Calculated properties

Task: estimate the r²SCAN+rVV10 with HSE06 band edges result for a H interstitial in Ge2SiS4 (P2_1/c) (growth conditions giving the lowest defect formation energy).
Answer: E_form at the VBM (q = +1) -0.04 eV, E_form at the VBM (q = 0) 1.96 eV and E_form at the VBM (q = -1) 2.87 eV

Q: What does DD-RSH-CAM give for Li at the Hg position in HgMg3Te4 (P-43m) (remark: further charges may be stable)?
A: The (1+/1-) level relative to the valence band maximum is 0.39 eV and the (1+/1-) level's depth below the conduction band minimum is 2.12 eV.

Task: estimate the HSE06 hybrid DFT result for the CdMgTe2(110) surface (Pmn2_1) (outermost layer CdMgTe2, subsurface CdMgTe2, from the bulk band edges).
Answer: E_vac − E_CBM 3.70 eV

Q: What does r²SCAN+rVV10 give for a neutral N vacancy in ZnC4N6 (Pnma) (site 4c at 0.16 0.25 0.8, N-rich)?
A: The ΔE_f is 1.94 eV.

Task: estimate the r²SCAN+rVV10 result for a small electron polaron in In5Ba2P5 (Pnma) (remark: no self-trapped carrier was found).
Answer: self-trapping energy E_ST 0.00 eV

Q: What does r2SCAN meta-GGA give for the Mo6ZrRb8O24(11-1) surface (C2/m) (outermost layer half a layer of O, subsurface O)?
A: The change in distance of the outermost O atoms from the slab midplane on relaxation is -0.08 Å.

Q: What does HSE06 hybrid DFT give for the random-alloy phase of Ba4Nb1.5Ta0.5O9 (P6_3/m)?
A: The band gap to the lowest conduction state at the zone centre (Γ) is 5.47 eV.

Q: What does r2SCAN meta-GGA give for the random-alloy phase of Sc0.25Ti0.75B2 (P6/mmm)?
A: The ⟨d_NN(Ti–B)⟩ is 2.41 Å and the ⟨d_NN(Sc–B)⟩ is 2.43 Å.

Q: What does r2SCAN meta-GGA give for the AlSc2(10-10) surface (P6_3/mmc) (outermost layer ScAl, subsurface 2 Sc)?
A: The vacuum work function is 3.72 eV.

Q: What does r²SCAN+rVV10 with HSE06 band edges give for Mg at the Cu position in CdCu2GeTe3S (Cm) (growth conditions giving the lowest defect formation energy)?
A: The E_form at the VBM (q = +1) is 0.72 eV and the E_form at the VBM (q = 0) is 1.46 eV.

Task: estimate the HSE06 hybrid DFT result for interstitial Sn in Ca2SnO4 (Pbam) (remark: further charges may be stable).
Answer: (1+/0) level relative to the valence band maximum 3.48 eV, (1+/0) level's depth below the conduction band minimum 1.05 eV, (0/2-) level relative to the valence band maximum 3.89 eV and (0/2-) level's depth below the conduction band minimum 0.64 eV

Task: estimate the r2SCAN meta-GGA result for the ScCu2O4(211) surface (I4_1/a) (outermost layer O, subsurface Cu, from the bulk band edges).
Answer: E_vac − E_CBM 5.44 eV